First-principles data

The reaction MoO2Br* + H2 → MoHO2* + HBr on amorphous Ta₂O₅ surface of 4.7 OH/nm² carrying the O-MoO₂Br* product of the MoO₂Br₂ step O-H* + MoO₂Br₂ → O-MoO₂Br* + HBr (1.27 nm² supercell) was studied in r2SCAN+rVV10 (remark: one patch of a glass that a learned potential made; the precursor's own reaction is doubtful; the slab has a lower form), where its final-state (FS) bond length of the new Mo–H bond equals 1.72 Å. The reaction Mo(cht)(CO)2* + H2 → Mo(cht)(CO)(H2)* + CO (with further changes of bonds) on amorphous HfO₂ with 6.7 OH/nm² after Mo(cht)(CO)₃ → Mo(cht)(CO)₂* + CO (1.19 nm² supercell) was studied in r2SCAN+rVV10 (remark: one patch of a glass that a learned potential made; other bonds change too; the precursor's own reaction is doubtful; the reference surface relaxed to a lower form; the surface rearranged as it relaxed), where its final-state (FS) bond length of the new Mo–H bond equals 1.78 Å.